We ran r²SCAN+rVV10 on the reaction Mo(MeCp)(CO)2(NO) → C8H6MoNO3* + H* (by C-H scission; Mo(MeCp)(CO)2(NO) = dicarbonyl(methylcyclopentadienyl)(nitrosyl)molybdenum) on model native oxide of Cu: Cu2O(100), bridging OH coverage 5.6 per nm² (1.43 nm² cell) and found that its dTS(H–O) of the bond formed in the reaction is 1.06 angstrom, its dTS(C–Cu) of the bond formed in the reaction is 1.92 angstrom, its dTS(C–H) of the bond cleaved in the reaction is 1.64 angstrom and its lower bound on the magnitude of the imaginary vibrational frequency at the transition state is 30 cm^-1.

When an O atom (bonded to 1 In and 2 Zn; 3.71 Å from the defect) at interstitial H (charge -1; as a hydroxyl; nearest metals Zn at 2.5 Å, Zn at 2.5 Å, Zn at 3.2 Å, Ga at 3.6 Å and In at 3.6 Å) in amorphous InGaZnO4 with a low mass density of 4.75 g cm⁻³ is calculated with r²SCAN (remark: not checked against measurements; a learned potential made the glass; metals trap two of the electrons, and in HSE06 such forms are almost never as stable as charge +1; without the cell's charged background, about 0.2 eV higher per unit of positive charge; with the core hole its sign may differ), the O 1s BE shift (initial state only) vs. mean O BE of the defect-free film is -0.40 eV and the defect-induced initial-state shift in the O 1s binding energy of the same atom is -0.33 eV.

We ran r²SCAN+rVV10//rev-vdW-DF2 on HCOOH on Cp-precovered Rh(111) (1.9 Cp/nm²) (1.57 nm² cell) (remark: the same calculation in rev-vdW-DF2 missed its lab check on clean surfaces; an adsorbed state may be short-lived; the slab's lower magnetic state isn't used; the clean surface's cell may differ in width) and found that its ΔE_ads relative to the clean surface (positive = weaker adsorption) is 0.09 eV.

When the deprotonation of [Ni(SO4)(H2O)5] to [Ni(SO4)(OH)(H2O)4]⁻ and H⁺ in aqueous solution (ligand, in any protonation state: sulfate) is calculated with ωB97M-V/SMD//B3LYP-D4 with no outer waters and a literature proton hydration energy (remark: this method missed its lab check; the method's mean absolute error on like measurements is 4.1 log units), the acid ionization constant (pK_a) at 25 °C is 12.4 and the standard free energy of reaction (ΔG°_r, 25 °C) is 70.9 kJ/mol.

We ran ωB97M-V//r²SCAN+rVV10 with a CCSD(T) cluster correction on the etch step (*O)2(*S)SiF + HF(g) → (*O)(*S)SiF2 + *OH (HF breaking the Si-O back bond; S in place of one of the site's O neighbours) on α-cristobalite SiO2(101) with 4.9 single silanols per nm² (1.63 nm² cell) (remark: not checked against measurements) and found that its E_ads of the reactant prior to reaction (more negative = stronger binding) is -0.63 eV and its ΔE_rxn (separated reactants → product) is 0.17 eV.

When the gas-phase reaction Ta(NtBu)Et3 → Ta(NtBu)Et2 + Et is calculated with CCSD(T)//PBE0-D3(BJ), the bond-breaking enthalpy at 298 K is 309.3 kJ/mol.

We ran ωB97X-D3(BJ) on gaseous RuH(CO)2⁺ (singlet, cation of: dicarbonylhydridoruthenium) and found that its stockholder (Hirshfeld) charge on Ru is 0.69 e, its stockholder (Hirshfeld) charge on H is 0.01 e and its stockholder (Hirshfeld) charge on each carbon monoxide ligand is 0.15 e.

When Cl2 on clean W(110) (coverage 0.88 per nm², reacted: split into 2 × Cl (on W), 1 Cl-Cl bond opened) is calculated with RPBE (remark: the same calculation in r2SCAN+rVV10 missed its lab check), the reactive adsorption energy E_ads vs. gas-phase adsorbate (more negative = stronger binding) is -4.83 eV.